Crystal & Symmetry & Case & Theory & E$_{vac}$ − E$_{CBM}$ [eV] \\
\hline
TiSiC2 & P3m1 & (11-20) surface, 6.5 Å film & PBEsol & 3.48 \\
phenacite-type Ge$_3$N$_4$ & - & (0001) face, 6.2 Å thick film & PBEsol & 5.04 \\